DFT results

Al2CS (I-42d) by optB88-vdW → electron band mass 0.33 m₀
In2MnHgF6 (Fm-3m) by GGA-PBEsol (remark: doubtful) → electron band mass 1.12 m₀
LiSr2LaSe4 (P2/m) by r²SCAN → electron band mass 0.48 m₀
Ba2GeS2Se2 (P21/m) by r²SCAN → electron band mass 0.53 m₀
Rb2TaNbS6 (Imm2) by HSE → electron band mass 0.75 m₀
Sr4SnPbO8 (C2/m) by SG4 → electron band mass 0.50 m₀
CsNaSe (P-6m2) by HSE → electron band mass 0.28 m₀
RbTaSBr4 (C2) by rVV10 → electron band mass 1.07 m₀
La2YScO6 (R3) by SG4 (remark: doubtful) → electron band mass 0.68 m₀
SrGa2O4 (Fd-3m) by LDA → electron band mass 0.28 m₀
RbBa2TaO5 (Immm) by HSE → electron band mass 1.43 m₀
LiCdPSe4 (I-4) by GGA-PBEsol → electron band mass 1.14 m₀
MoWO6 (P-1) by HSE → electron band mass 0.67 m₀
HgIn2PbCl4 (C2/m) by HSE → electron band mass 0.43 m₀
AgNaCdSiS4 (I-4) by AK13 → electron band mass 0.44 m₀
Li3TaS3Te (R3m) by LAK (remark: doubtful) → electron band mass 1.74 m₀